{"formula": "monoclinic Ca3Ir2Ge4", "sg": "#12", "case": "(010)-oriented surface, 4.3 Å film", "xc": "optB88-vdW", "remark": "doubtful: it includes the strain energy of another functional's geometry", "surface energy per unit area [J/m²]": 1.07}
{"formula": "orthorhombic ZnVO3", "sg": "#62", "case": "(100)-oriented surface, 7.7 Å film", "xc": "HSE06", "total magnetic moment per atom [μB/atom]": 0.20}
{"formula": "cubic Ra2CaSeO6", "sg": "#225", "xc": "HSE06", "theoretical band-gap energy [eV]": 3.85}
{"formula": "NiTiO3", "sg": "R3c", "case": "As substituting for O, 1 in 24", "xc": "r²SCAN+rVV10", "remark": "not the ground state", "total magnetization of the cell [Bohr magnetons]": 15, "largest local magnetic moment (spin contribution) [Bohr magnetons]": 1.663}
{"formula": "LaZn2In", "sg": "Pmma", "xc": "optB86b-vdW", "remark": "doubtful: it includes the strain energy of another functional's geometry", "formation energy from the elements [eV atom⁻¹]": -0.39}
{"formula": "Ba2MgAu6Al", "case": "(11-20) surface slab, about 10 Å thick (on the ordered crystal's own axes)", "xc": "GAM", "WF [eV]": 3.83}
{"formula": "monoclinic HfZr4C5", "sg": "#12", "case": "Ti at the Zr position (site 1 of 2), 1 in 12", "xc": "r²SCAN+SOC", "electronic density of states near the Fermi level (within about 0.4 eV) [states/eV per atom]": 0.136}
{"formula": "tetragonal TiRhPtZn", "sg": "#119", "case": "(100)-oriented surface, 6.0 Å film", "xc": "vdW-DF2", "remark": "doubtful: it includes the strain energy of another functional's geometry", "surface energy per unit area [J/m²]": 1.48}
{"formula": "triclinic ScSeS", "sg": "#2", "case": "neutral vacant Sc site, 36-atom cell, from the pure elements", "xc": "r2SCAN", "E_f [eV]": 7.72}
{"formula": "triclinic ScPd4Au5", "sg": "#2", "xc": "HSE06", "remark": "doubtful: it includes the strain energy of another functional's geometry", "formation energy from the elements [eV atom⁻¹]": -0.47}
{"formula": "tetragonal ZrAu", "sg": "#123", "case": "Li at the Au position, 1 in 16", "xc": "r2SCAN", "unit-cell parameter a [angstrom]": 3.100, "cell parameter along the c axis [angstrom]": 4.060, "average distance from the dopant site to its 12 nearest neighbors [angstrom]": 3.028, "ΔV/V (per-atom volumes) [%]": 0.273}
{"formula": "monoclinic Y4Ni2Si3Ge", "sg": "#8", "xc": "PBEsol", "theoretical band-gap energy [eV]": 0.00}
{"formula": "hexagonal VGe2", "sg": "#180", "case": "(11-20)-oriented surface, 8.7 Å film", "xc": "BEEF-vdW", "remark": "doubtful", "electronic density of states near the Fermi level (within about 0.2 eV) [states/eV per atom]": 0.469}
{"formula": "Pd5NiGeSi2", "sg": "Amm2", "case": "(010) surface, 5.6 Å film", "xc": "r²SCAN+rVV10", "WF [eV]": 4.75}
{"formula": "orthorhombic CaPbCu2As2F2", "sg": "#74", "xc": "PET-MAD-S 1.6 (machine-learned potential)", "transverse acoustic velocity v_T in polycrystalline form [km/s]": 1.706, "Debye temperature (elastic) [K]": 220.1}
{"formula": "orthorhombic Cd2Zn2S3Se", "sg": "#42", "xc": "DD-RSH-CAM", "theoretical largest gap near E_F [eV]": 2.768, "theoretical HOMO-LUMO gap [eV]": 2.768}
{"formula": "rhombohedral MgV2HfO6", "sg": "#146", "case": "Zr at the Hf position, 1 in 4", "xc": "PBEsol", "theoretical largest gap near E_F [eV]": 0.308, "theoretical HOMO-LUMO gap [eV]": 0.000}
{"formula": "rhombohedral CaZnPH", "sg": "#166", "xc": "PBEsol", "directionally averaged hole effective mass (harmonic mean) [mₑ]": 0.264, "modulus of rigidity (Hill average) [GPa]": 50.28, "aggregate Young's modulus Y (VRH) [GPa]": 120.3, "elastic stiffness coefficient c11 [GPa]": 148.2, "elastic stiffness coefficient c12 [GPa]": 39.08}
{"formula": "hexagonal CaPd2Sn", "sg": "#194", "xc": "r2SCAN", "electronic density of states near the Fermi level (within about 0.4 eV) [states/eV per atom]": 0.479}
{"formula": "Ti2GaN MAX phase", "xc": "PBEsol", "theoretical band-gap energy [eV]": 0.00}
{"formula": "Hf3Mo2Pd", "sg": "Cmmm", "case": "neutral Hf vacancy (14-fold site), 24-atom cell, from the pure elements", "xc": "r2SCAN", "E_f [eV]": 4.24}
{"formula": "MgTl2SiTe4", "sg": "I-42m", "case": "(100) surface, 12.5 Å film", "xc": "LDA", "electron affinity [eV]": 4.86}
{"formula": "cubic Ca4Ag16BiSb3", "sg": "#215", "xc": "PET-MAD-S 1.6 (machine-learned potential)", "mean atomic volume [Å³ per atom]": 20.9}
{"formula": "Mg12Ag2AlGa", "sg": "Cmmm", "xc": "r2SCAN", "electronic density of states near the Fermi level (within about 0.4 eV) [states/eV per atom]": 0.351}
{"formula": "Ba3CaSn2O9", "sg": "P-3m1", "case": "neutral Ba vacancy (site 2 of 2), 30-atom cell", "xc": "v2-sregTM", "electronic density of states near the Fermi level (within about 0.4 eV) [states/eV per atom]": 0.973}
{"formula": "orthorhombic Ta3NbN4", "sg": "#44", "case": "(100)-oriented surface, 4.4 Å film", "xc": "PBEsol", "electronic density of states near the Fermi level (within about 0.2 eV) [states/eV per atom]": 0.913}
{"formula": "trigonal InSnCrF6", "sg": "#143", "xc": "vdW-DF", "formation energy from the elements [eV atom⁻¹]": -2.55}
{"formula": "monoclinic Sr5CaO6", "sg": "#12", "xc": "HSE06", "theoretical largest gap near E_F [eV]": 4.845, "theoretical HOMO-LUMO gap [eV]": 4.845}
{"formula": "hexagonal NaCuS", "sg": "#194", "xc": "PBEsol", "theoretical largest gap near E_F [eV]": 0.306, "theoretical HOMO-LUMO gap [eV]": 0.306}
{"formula": "Al5InGa6O18", "sg": "P1", "xc": "r2SCAN", "m_e* [mₑ]": 0.44}
{"formula": "Pd5Sn", "sg": "Cmmm", "case": "(010) surface, 11.4 Å film", "xc": "HISS", "theoretical band-gap energy [eV]": 0.00}
{"formula": "monoclinic CdI3", "sg": "#5", "case": "neutral vacant Cd site, 32-atom cell, Cd-rich", "xc": "r²SCAN+D3(BJ)", "E_f [eV]": 3.38}